First-principles data

Crystal, Space group, Case, Method, Remark, Result
m-ZrO2, -, "Cr dopant on a Zr site, charge -2, spin 2, about C1 symmetry, nucleus: O with 3 Zr at 2.06 to 2.15 Å, 3.32 Å from the atom with the most spin", DFT-HSE06, -, atomic p spin population ρ_p (PAW sphere) 0.005 electrons
reaction Hf(N(CH3)2)4* → Hf(CH3NCH2)(N(CH3)2)3* + H* on Si-terminated HfSi(210) (axes b < c < a), -, -, harmonic transition-state theory on r²SCAN+rVV10//rev-vdW-DF2, the same calculation in rev-vdW-DF2 missed its lab check on barriers, "log10 of the forward rate constant in s⁻¹ at 200 °C 4.6; log10 of the forward rate constant in s⁻¹ at 300 °C 6.1; log10 of the forward rate constant in s⁻¹ at 400 °C 7.1; log10 of the reverse rate coefficient in s⁻¹ per surface site at 300 °C, for unit coverages of the reacting species 3.6; log10 of the reactive uptake coefficient per gas-surface collision at T = 300 °C 0.0"
RuTi, "Pm-3m, #221", "C trapped at a vacancy of Ru, C with 1 Ru and 4 Ti neighbors", DFT-r2SCAN, -, ħω_min of the three C normal modes (frozen host) 64 meV; second-lowest of the three local vibrational mode energies of C (host atoms fixed) 76 meV; energy of the highest of the three local vibrational modes of C in a frozen host lattice 76 meV
clean InAs(110), -, "etch step *InCl2 + Cl2(g) → *InCl2-Cl + Cl (on 1 As) (Cl2 splitting its Cl-Cl bond; once the site has reacted with 2 Cl2), 1.57 nm² surface cell", RPBE//r²SCAN+rVV10, not checked against measurements; a higher saddle may lie on the way; a lower path may exist; the saddle covers only a later part of the step; the saddle may be that of another motion, intrinsic activation energy (relative to the adsorbed reactant) 0.14 eV; energy of the TS referenced to the separated reactants 0.00 eV
monoclinic HfO2, -, "C dopant on an O site next to a La dopant on a Hf site, O site with Hf coordination number 4 and average bond distance 2.20 Å, supercell moment 1 μB for charge -2, 0 μB for charge -3, metastable atomic arrangement for charge -3", DFT-HSE06, the pair isn't bound at some charges; such values missed their lab check, "Franck–Condon relaxation energy in charge state -2 after a vertical transition from charge state -3 0.95 eV; S (q = -2, from the q = -3 geometry) 29; effective phonon energy ħΩ in charge state -2, along the -2/-3 configuration coordinate 26 meV; Franck–Condon relaxation energy in charge state -3 after a vertical transition from charge state -2 0.93 eV; S (q = -3, from the q = -2 geometry) 27; effective phonon energy ħΩ in charge state -3, along the -2/-3 configuration coordinate 27 meV"
reactant complex of the gas-phase protolysis Ti(NH2)CpCl2 + NH3 → Ti(NH2)2CpCl + HCl, -, 2S+1 = 1, r²SCAN-D4//ωB97X-D3(BJ), not checked against measurements, ΔH(298 K) relative to separated reactants -18.9 kJ/mol
rock-salt MgO, -, "Zn dopant on a Mg site, charge +1, spin 1/2, about D2h symmetry", PBEsol on HSE06 geometries, not a gapped ground state in this method, total magnesium spin population 0.00 electrons; total oxygen spin population 0.89 electrons; total zinc spin population 0.11 electrons
interstitial O near the interface of amorphous HfO2 on amorphous InGaZn4O7, -, "0.3 Å into the amorphous HfO2 from interface 2, bonded to 1 O at charge +2, bonded to 1 Hf + 1 In + 1 Zn at charge -2", HISS, one site in one model; includes a wider rearrangement of the stack; the defect moves or rebonds away from this site; not converged with the cell's size; its depth differs with its charge; the same calculation in HSE06 missed its lab check, "trap energy E_T − E_V for the +1/0 transition, with respect to the a-InGaZn4O7 valence band 2.11 eV"
low quartz (SiO2), -, "S dopant on an O site next to a Sn dopant on a Si site, total magnetic moment 0 μB for q = 0 and 1 μB for q = -1", r²SCAN + one-dimensional multiphonon theory with HSE06 coupling, "one vibration describes it poorly; near or past the s-wave limit, so it only shows fast capture; such values missed their lab check badly, and real capture can be far faster", "direct nonradiative multiphonon electron capture cross section at room temperature, initial charge state 0 1.7e-13 cm²"
Si(111):H (one H per top Si atom) after exchange of 5.2 H per nm² for Cl, -, "one impact of a neutral 25 eV Ar atom, at normal incidence onto a 0 K slab, aimed 0.1 Å from the highest Si, flight line 0.10 Å from H (height 1.5 Å above the top) and 0.10 Å from Si (at the top)", RPBE on r²SCAN geometries, "not checked against measurements; one trajectory, not a mean", "net impact-induced energy change after slab relaxation, counting departed species at rest and taking the unimpacted slab plus free projectile as zero 8.25 eV"
non-crystalline In–Ga–Zn oxide with [In]:[Ga]:[Zn] = 1:1:4, -, "Zn atom (bonded to 4 O at 1.91 to 2.02 Å), non-defective cell, melt-quench realization 6", HSE06 on r²SCAN geometries, "such values missed their lab check; a learned potential made the glass; the sign means little, as η is near 1", C_Q(⁶⁷Zn) -20.4 MHz
Ti, P63/mmc, Os on Ti's site, optB86b-vdW on r²SCAN geometries, not checked against measurements, Os defect formation energy (reference: elemental bulk Os) -0.41 eV
amorphous In-Zn-O with In:Zn = 1:3, -, "Zn atom (bonded to 4 O at 1.97 to 2.14 Å), non-defective cell, melt-quench realization 6", HSE06 on r²SCAN geometries, such values missed their lab check; a learned potential made the glass, C_Q(⁶⁷Zn) 18.7 MHz
c-In2O3, -, "Ir dopant on an In site, on In bonded to 6 O at 2.18 Å on average, magnetization 3 μB per cell at charge +3 and 2 μB per cell at charge +2", HISS, the host also self-traps holes; such values missed their lab check, vertical hole photoionization energy of the defect in charge state +3 1.35 eV
pristine Ir(111) slab, -, "band of the symmetric N-C stretch of CH3 bonded to N (4 modes per cell) at the reacting site after the step Hf(NMe2)4 → Hf(NMe2)3* + NMe2*, cell area 1.0 nm²", DFT-PBEsol, such values missed their lab check in r2SCAN+rVV10; the product may have lower forms, harmonic freq. (intensity-weighted avg.) 955 cm⁻¹
4H-SiC, -, "F in an interstitial position, polytype 4H, defect charge +1, defect conc. 1E20/cm3, excl. free-carrier scattering", PBEsol (partly with r²SCAN force constants) + T-matrix and Boltzmann transport, "the same calculation in r2SCAN missed its lab check on dopants that give free carriers; the defect's scattering is probably a little low; rough, as an atom is too loosely held to be harmonic", average phonon-defect scattering rate at 2 THz due to force-constant changes only 0.050 ns⁻¹; average phonon-defect scattering rate at 3 THz due to force-constant changes only 0.42 ns⁻¹; average phonon-defect scattering rate at 4 THz due to force-constant changes only 4.2 ns⁻¹; average phonon-defect scattering rate at 6 THz due to force-constant changes only 67 ns⁻¹; average phonon-defect scattering rate at 8 THz due to force-constant changes only 91 ns⁻¹; average phonon-defect scattering rate at 12 THz due to force-constant changes only 58 ns⁻¹
clean Ge(100)-p(2×2) with buckled dimers, -, "C atom (bonded to 2 O and C, and to Ge of the surface) of intact adsorbed CF3COOH, surface coverage 0.78 nm⁻²", r²SCAN+rVV10, -, smallest bond length d(C–O) 1.38 Å; largest bond length d(C–O) 1.40 Å; carbon–carbon bond length 1.53 Å; C–Ge bond length to the surface 2.07 Å; z − z(top heavy atom of the adsorbate-free surface) 1.3 Å
rutile GeO2 (P42/mnm) with a 6.25% Sb fraction on the Ge sublattice (2.2×10²¹ cm⁻³), -, "neutral dopants on a regular lattice, r2SCAN cell of the dopant-free crystal, SOC off", HSE06 on r²SCAN geometries, not checked against measurements, "relative band velocity at E_F (doped/undoped, with the dopant-array band-folding correction) 1.03; spectral weight of the unfolded band at the Fermi surface 86 %; Sb-projected weight of the band at E_F 15 %; host band weight on the substitution site before doping (at the Fermi surface) 3.4 %"
initially bare monoclinic WO3 (001) surface at a HF coverage of 2.8 nm⁻², -, 1.08 nm² surface cell, r²SCAN+rVV10, -, E_v of the slab's upper half relative to E_vac -8.43 eV; conduction band minimum of the slab's upper half relative to vacuum -6.32 eV
bare Mo(110), -, "surface Mo atom (bonded to H and 10 Mo; level with the adsorbate-free surface's top heavy atom; one of 2 alike) beside the adsorbed product of the step B2H6 → H* + B2H5* (B2H6 dissociates at its B-H bond), coverage 0.89 per nm²", r²SCAN+rVV10, the product may have lower forms, bond length d(Mo-H) 2.00 Å; smallest bond length d(Mo–Mo) 2.66 Å; Mo-Mo bond length (max) 3.14 Å
β-Si3N4, "P63/m, #176", "B dopant on a Si site next to a Ti dopant on a Si site, ground-state configuration in each charge state", DD-r²SCAN, not checked against measurements, "relaxation volume for q = -1, E_F at the VBM -0.2 Å3; V_rel (q = -1, E_F = CBM) -2.5 Å3; dE_f/dε_∥ ((001) biaxial strain, tension positive, charge state -1, E_F = E_VBM) 52 meV/%; minimum ∂E_form/∂ε over orientations, uniaxial tension along [100] with lateral relaxation, charge state -1, Fermi level at E_v -32 meV/%; max. dE_f/dε over orientations (uniaxial stress ∥ [100], tensile ε > 0, q = -1, E_F = E_VBM) 39 meV/%"
amorphous GeSe, -, "reaction Ge-Ge + H2 → Ge-H + H-Ge of one molecule with one Ge-Ge bond, at one 2.65 Å bond picked for a low transition state, with the attacked Ge bonded to 2 Se and 2 Ge, and the leaving Ge to 2 Se and 2 Ge at angles of 92°, 114° and 116° to the bond", PBE0-D3(BJ) on r²SCAN+rVV10 geometries, a learned potential made the glass, computed electronic gap of the cell at k = 0 before the gas molecule enters 1.99 eV; computed Γ–Γ gap of the periodic cell at the reactant-complex geometry 1.98 eV; computed zone-centre energy gap of the cell at the reaction's saddle point 1.91 eV; computed cell bandgap at the Γ point after the reaction 2.04 eV
"freestanding (100)-oriented film of rocksalt AlN (Fm-3m, 8 cation layers thick)", -, "2×2 in-plane cell, uptake of 2 H2O per face per 32 Å²", r²SCAN+rVV10, not checked against measurements; it may have no barrier to the lower form; sensitive to the arrangement of H; only metastable; the k-mesh can miss a band edge, VBM depth below the mean vacuum level of the two faces 1.50 eV; electron affinity averaged over both surfaces 0.72 eV; computed E_g (counting any surface states) 0.77 eV
an O vacancy near the interface of amorphous SiO2 on β-Ga2O3(-201), -, "3.7 Å into the β-Ga2O3 from interface 1, at a site bonded to 3 Ga", DFT-HSE06, one site in one model, "net spin magnetic moment in charge state +2 0.00 Bohr magnetons; shortest Ga···Ga separation across the vacancy, charge state +2 3.95 Å"
Si–N bond cleavage in the silicon nitride cluster model Si(NHSiH3)(NH2)2-NH2 by HF with HCl in aqueous solution, -, "extra explicit H2O: 3, etchant: 1 mol/L, preassociated, mechanism: associative", LC-ωPBE-D3(BJ)/SMD//B3LYP-D4, this method missed its lab check; the change with temperature is unreliable; ωB97M-V's Si-N barriers are far below those from measured etch rates, log10(k_Eyring/s⁻¹) per bond at 80 °C with 1 mol/L pre-associated etchant 7.6
ordered In0.75Al0.25As, "P-43m, #215", "Au in an interstitial position, chemically ordered alloy", DD-RSH-CAM + a hydrogenic model with r²SCAN's band mass, "a lower state may be missing; spin-orbit coupling matters here, and is left out; less sure for a partly filled d or f shell; this method missed its lab check", (0/+) charge transition level above the VBM 1.15 eV; (0/+) charge transition level below the CBM 0.00 eV
gaseous ScEt2(OH), -, name: diethyl(hydroxo)scandium, binary-encounter-Bethe (BEB) theory on G0W0 levels//ωB97X-D3(BJ), not checked against measurements, total electron ionization cross section at 10 eV 0.670 Å²; total electron ionization cross section at 12 eV 1.54 Å²; total electron ionization cross section at 15 eV 3.65 Å²; total electron ionization cross section at 20 eV 7.88 Å²; total electron ionization cross section at 30 eV 13.7 Å²; total electron ionization cross section at 50 eV 18.2 Å²
Si–O bond breaking mediated by two HF in the SiO2 model compound Si(OH)F2-OSi(OH)3 in water, -, "extra explicit H2O: 3, etchant: 1 mol/L, preassociated, mechanism: associative", r²SCAN-D4/SMD//B3LYP-D4, "this method missed its lab check; in ωB97M-V/SMD it lies below a neighboring minimum, so is no barrier from that side", Gibbs free energy of the fourth transition state (H transfer) relative to the separated reactants at 25 °C -14.4 kJ/mol
gas-phase ligand exchange Ir(Me-amd)(CO)2 + SiH2Cl2 → IrCl(CO)2 + SiH2ClN(C(CH3)(NCH3))(CH3), -, "Me-amd: N,N'-dimethylacetamidinate", ωB97X-D3(BJ), -, reacting Ir-N bond length in reactant 1 2.08 Å; Mayer bond order of the first reactant's reacting iridium–nitrogen bond 1.02; Hirshfeld atomic charge on iridium in reactant 1 0.06 e; Si–Cl interatomic distance for the bond undergoing reaction in the second reactant 2.04 Å; Mayer bond order of the reacting Si-Cl bond in the second reactant 1.18; Hirshfeld partial charge on the Si atom of the second reactant 0.35 e
oxygen vacancy near the interface between Al2O3 and Ga-terminated GaAs(001), -, "0.1 Å into the amorphous Al2O3 from interface 2, the lower cation-terminated (001) face of GaAs against Al2O3, at a site bonded to 1 Al + 2 Ga", DFT-HSE06, one site in one model, "net spin magnetic moment in charge state 0 0.00 Bohr magnetons; shortest Ga···Ga separation across the vacancy, charge state 0 2.59 Å"
a-Al2O3-coated a-InGaZnO4, -, O atom (bonded to 3 Ga at 1.88 to 1.98 Å; 2.3 Å from the defect's centre; 4.1 Å into the amorphous InGaZnO4 from the interface) at N on O's site with added H (charge +5; spin moment 1 μB; 3.7 Å into the amorphous InGaZnO4 from the interface) in a stack, r²SCAN ΔSCF on HSE06 geometries, atoms' shifts narrowly missed their lab check; one small model of the interface; the mean of any spin-split line; includes a wider rearrangement of the stack; an unsure alignment; atoms move off their sites, O 1s core-level shift (CLS) referenced to the same atom in the defect-free cell 1.20 eV
a shorted capacitor of polar (Pca21) ZrO2 (001) between Ti-ended TiN(111) electrodes, -, "8 cation planes thick, rock-salt TiN strained to fit the film, abrupt single-domain model, polarization counted from cubic fluorite, with 1/2 O added and 1/2 H added for each outermost cation at its top interface, polarized toward the top interface, at the interface that the polarization points toward", r²SCAN+rVV10, not checked against measurements; the film reconstructed here, "areal density of Zr(film)–Ti(electrode) contacts 22.5 per nm²; smallest interatomic separation between film-side Zr and electrode-side Ti 2.96 Å; average Zr–Ti contact length (Zr in the film, Ti in the electrode) 3.31 Å"